Simulation summary

formula  space group  case  theory  result
TaNi₃  -  (0001)-oriented film, about 13 Å thick, with iron in place of the outermost nickel  GGA-PBEsol  density of states within about 0.2 eV of the Fermi level 0.746 states/eV per atom; spin polarisation near the Fermi level -42.21 %; largest spin moment on one atom 1.684 μB
HfCrCo  Amm2, No. 38  neutral vacancy on the chromium sublattice (V_Cr) (next to 2 Co, 4 Cr and 6 Hf), 36-atom supercell  r2SCAN meta-GGA  density of states within about 0.4 eV of the Fermi level 1.054 states/eV per atom
V2Ga  -  (110) film, about 11 Å thick, with Sn for the outermost Ga  GGA-PBEsol  work function 4.61 eV
Ca₆AgGa₅(010) slab  Cmmm, No. 65  15.3 Å thin film  GGA-PBEsol  calculated band gap 0.00 eV